Simulation summary

Pd4Ge (Cmmm) by PET-OMat-S (machine-learned potential) => formation energy -0.3 eV/atom
Ba3CdN2O (P4/mmm), on the lattice of Ba3CoN2O by r²SCAN => lowest optical phonon at the zone centre (negative if imaginary) 55.21 cm⁻¹
Ti3Mg2 (R-3m), -2.4% biaxial strain in the (0001) plane by LDA (VWN) => calculated band gap 0.0 eV
LaNiP (I41md), on the lattice of LaNiAs by MACE-MPA-0 (machine-learned potential) => lowest optical phonon at the zone centre (negative if imaginary) 71.03 cm⁻¹
Hf4GeSn3 (P-43m) by r²SCAN => lowest optical phonon at the zone centre (negative if imaginary) 16.34 cm⁻¹
SrAuPdSi2 (I-4m2) by GGA-PBEsol => volume 19 Å³/atom
LaAu3B (Pm-3m) by GGA-PBEsol => formation energy -0.3 eV/atom
Ga2PSb (R3m), +1.2% uniaxial strain along [0001] by r²SCAN => mean transverse strain -0.219 %